Computed values

Formula & Space group & Method & Average surface energy of the equilibrium crystal shape from slabs relaxed with a machine-learned potential rather than DFT [J/m^2] & Percentage area of the dominant form in the equilibrium habit, from slabs optimised with a machine-learned interatomic potential and not DFT [%] & Flatness of the Wulff construction from slabs optimized with a machine-learned interatomic potential and not with DFT & Wulff shape elongation (MLIP-relaxed slabs, no DFT relaxation) & Sphericity of the equilibrium crystal shape from slabs relaxed with a machine-learning potential rather than DFT \\
\hline
La$_4$Cu$_2$Ga$_2$Si$_2$BrF & R3m & a learned potential, on slabs that it relaxed and DFT didn't & 0.62 & 65 & 3.66 & 1 & 0.69 \\